DFT results

| compound | symmetry | system | method | remark | average electron effective mass [m₀] |
|---|---|---|---|---|---|
| In4HfSn2O12 | P1 | - | DFT (r2SCAN) | - | 0.25 |
| RbAgF2 | R-3m | - | HSEsol+SOC | - | 0.96 |
| In2SiS3 | P-1 | isolated sheet, 1L nanosheet | hybrid DFT (HSE06) | doubtful | 0.77 |
| Ba4Bi2S | I4/mmm | - | AM05 | - | 0.08 |
| ordered In0.625Ga0.375Te0.5Se0.5 | Cm | isolated sheet, 1L nanosheet | HSE12s | - | 0.30 |
| NaGaSi | P6_3/mmc | - | DFT (PBEsol) | doubtful: the gap is so narrow that the bands may be inverted | 0.32 |
| 2H-tin disulfide | - | - | DFT-LDA | - | 0.40 |
| Te2Se | P63mc | sheet, 1 layer | LDA (VWN) | - | 0.09 |
| ordered Sc3BiSe5.5S0.5 | Pm | - | DFT (r2SCAN) | - | 1.22 |
| silicon disulfide (SiS2) | P4_2/nmc | - | HSE06+D3(BJ) | - | 0.38 |
| LiFeSn2O6 | R3 | - | LDA+SOC | doubtful | 3.03 |
| Mg2Cd6TeSSe6 | P1 | - | DFT (PBEsol) | - | 0.10 |
| BaPb3O4 | Pm | - | rSCAN | - | 0.45 |
| ordered ZnSi0.5Ge0.5P1.5Sb0.5 | P1 | - | DFT (PBEsol) | doubtful | 0.35 |
| TlHfSe2Cl | P21/m | - | N12 | - | 0.76 |
| Sc2S3 | P-3m1 | sheet, 2 layers | rev-vdW-DF2 | - | 0.81 |
| MgPbSSe | P-6m2 | - | MS2 | doubtful | 0.71 |
| BaSn2O3 | Imma | - | DFT (PBEsol) | - | 0.24 |
| Sn3As2S6 | P-3 | - | DFT (r2SCAN) | doubtful | 0.39 |
| ordered SrBiO2Br0.5Cl0.5 | Pm | - | DFT (PBEsol) | - | 0.86 |
| SbBO3 | P-1 | - | DFT-LDA | - | 1.42 |
| CsKO | C2/m | - | DFT-LDA | - | 0.40 |
| AuRhGeSeS3 | C2/m | - | DFT (r2SCAN) | doubtful | 0.35 |
| ordered Cd0.25Hg0.25Zn0.5Te | I-4 | - | hybrid DFT (HSE06) | - | 0.09 |
| ordered Mg0.25Cd0.75S0.25Te0.75 | P3m1 | - | N12-SX | - | 0.15 |
| Ga6Te4SeS | Cm | - | rev-vdW-DF2 | - | 0.27 |
| Sr2ZnP2 | Ibam | - | DFT (r2SCAN) | - | 0.61 |
| LiScPdSn | F-43m | - | HISS+SOC | doubtful | 0.56 |
| Cd2Si2AsP3 | C2 | - | hybrid DFT (HSE06) | - | 0.33 |
| FrLuSe2 | R-3m | - | HSE12s | - | 0.41 |
| ordered CdSiSb0.5P0.5As | C2 | - | GLLB-SC | - | 0.11 |
| Hg2GeTe4 | Fmm2 | - | AM05 | - | 0.10 |